Simulation summary

transition-state theory on PBEsol with r2SCAN+rVV10's prefactor predicts that an isolated Mn atom on a WSe2 monolayer under 3% in-plane biaxial tensile strain (remark: the same calculation in r2SCAN+rVV10 missed its lab check on barriers; a closer site of lower spin may have been missed) has a rate per path of hopping in the easiest direction (25 °C) of 2.3e+07 s⁻¹, a rate per path of hopping in the easiest direction (100 °C) of 2.5e+08 s⁻¹, a rate per path of hopping in the easiest direction (250 °C) of 4e+09 s⁻¹ and a rate per path of hopping in the easiest direction (400 °C) of 1.9e+10 s⁻¹.

transition-state theory on rev-vdW-DF2 predicts that O/RuO2(110) (single adatom, bare surface) (remark: the same calculation in r2SCAN+rVV10 missed its lab check on barriers) has a rate per path of hopping in the easiest direction (25 °C) of 2.9e-07 s⁻¹, a rate per path of hopping in the easiest direction (100 °C) of 0.0021 s⁻¹, a rate per path of hopping in the easiest direction (250 °C) of 53 s⁻¹ and a rate per path of hopping in the easiest direction (400 °C) of 15000 s⁻¹.

transition-state theory on r2SCAN+rVV10 gives an isolated Mn adatom on Cu(100) under 3% biaxial tensile strain (remark: not checked against measurements) a rate per path of hopping in the easiest direction (25 °C) of 35000 s⁻¹, a rate per path of hopping in the easiest direction (100 °C) of 1.4e+06 s⁻¹, a rate per path of hopping in the easiest direction (250 °C) of 9.8e+07 s⁻¹ and a rate per path of hopping in the easiest direction (400 °C) of 1e+09 s⁻¹.

transition-state theory on rev-vdW-DF2 with r2SCAN+rVV10's prefactor predicts that a single Os adatom on a MoTe2 monolayer (remark: the same calculation in r2SCAN+rVV10 missed its lab check on barriers; the adatom is metastable, as it's lower once it enters or rearranges the surface) has a rate per path of hopping in the easiest direction (25 °C) of 2.1e-11 s⁻¹, a rate per path of hopping in the easiest direction (100 °C) of 1.1e-06 s⁻¹, a rate per path of hopping in the easiest direction (250 °C) of 0.27 s⁻¹ and a rate per path of hopping in the easiest direction (400 °C) of 270 s⁻¹.

transition-state theory on PBEsol predicts that a single Rh adatom on Rh(111) with a quarter monolayer of N (remark: not checked against measurements; the search for paths was incomplete; the added element's arrangement is assumed; the prefactor is assumed, and may be tenfold off) has a rate per path of hopping in the easiest direction (25 °C) of 0.15 s⁻¹, a rate per path of hopping in the easiest direction (100 °C) of 100 s⁻¹, a rate per path of hopping in the easiest direction (250 °C) of 190000 s⁻¹ and a rate per path of hopping in the easiest direction (400 °C) of 1.3e+07 s⁻¹.

transition-state theory on r2SCAN+rVV10 gives a single Cr atom adsorbed on TiN(111) with a complete O overlayer at the bulk-continuation N sites (remark: this method missed its lab check on barriers; an idealized termination; only a scale, as the barrier is under 3 kT) a rate per path of hopping in the easiest direction (400 °C) of 1.1e+11 s⁻¹.

transition-state theory on r2SCAN+rVV10 gives a lone Ga adatom on the Ru(0001)-(1×1)-H surface with H at the fcc sites (remark: this method missed its lab check on barriers; only a scale, as the barrier is under 3 kT) a rate per path of hopping in the easiest direction (100 °C) of 9.1e+10 s⁻¹, a rate per path of hopping in the easiest direction (250 °C) of 2.1e+11 s⁻¹ and a rate per path of hopping in the easiest direction (400 °C) of 3.3e+11 s⁻¹.

transition-state theory on PBEsol with r2SCAN+rVV10's prefactor predicts that a single nickel adatom on gold (111) subjected to 1.5% in-plane biaxial compression (remark: not checked against measurements) has a rate per path of hopping in the easiest direction (25 °C) of 1.2e+10 s⁻¹, a rate per path of hopping in the easiest direction (100 °C) of 3.7e+10 s⁻¹ and a rate per path of hopping in the easiest direction (250 °C) of 1.3e+11 s⁻¹.

transition-state theory on RPBE with r2SCAN+rVV10's prefactor predicts that a single Pt adatom on Ta(110) under 3% of biaxial compression (remark: not checked against measurements) has a rate per path of hopping in the easiest direction (25 °C) of 70 s⁻¹, a rate per path of hopping in the easiest direction (100 °C) of 8000 s⁻¹, a rate per path of hopping in the easiest direction (250 °C) of 1.8e+06 s⁻¹ and a rate per path of hopping in the easiest direction (400 °C) of 3.5e+07 s⁻¹.

transition-state theory on RPBE with r2SCAN+rVV10's prefactor gives a single manganese adatom on molybdenum (110) subjected to 1.5% in-plane biaxial compression (remark: not checked against measurements) a rate per path of hopping in the easiest direction (25 °C) of 1.1e+08 s⁻¹, a rate per path of hopping in the easiest direction (100 °C) of 8.1e+08 s⁻¹, a rate per path of hopping in the easiest direction (250 °C) of 7.8e+09 s⁻¹ and a rate per path of hopping in the easiest direction (400 °C) of 2.7e+10 s⁻¹.

transition-state theory on rev-vdW-DF2 with r2SCAN+rVV10's prefactor predicts that a single V adatom on Si(111), with one F on each top Si atom (remark: the same calculation in r2SCAN+rVV10 missed its lab check on barriers; an idealized termination; only a scale, as the barrier is under 3 kT) has a rate per path of hopping in the easiest direction (250 °C) of 3.7e+11 s⁻¹ and a rate per path of hopping in the easiest direction (400 °C) of 6.3e+11 s⁻¹.

transition-state theory on RPBE with r2SCAN+rVV10's prefactor predicts that an isolated Mo adatom on Al(111) under 3% biaxial tensile strain (remark: not checked against measurements; functionals disagree on its spin) has a rate per path of hopping in the easiest direction (25 °C) of 24 s⁻¹, a rate per path of hopping in the easiest direction (100 °C) of 5100 s⁻¹, a rate per path of hopping in the easiest direction (250 °C) of 2.3e+06 s⁻¹ and a rate per path of hopping in the easiest direction (400 °C) of 7e+07 s⁻¹.